DFT results

Formula & Case & Functional & Mean bond distance from Mg in the top atomic layer to neighbouring host atoms [Å] & Mean distance from Mg in the second atomic layer to its bonded host neighbours [Å] & Average bond distance ⟨r⟩ to the surrounding host atoms for Mg in the third atomic plane [Å] & ⟨d(Mg–host)⟩, layer 4 [Å] & Mean Mg-host bond distance (Mg in the 6th atomic layer) [Å] \\
\hline
clean (110) surface of GaP & neutral Mg atom on Ga's site, lateral cell area of 1.25 nm² & r²SCAN+rVV10 & 2.47 & 2.52 & 2.47 & 2.46 & 2.46 \\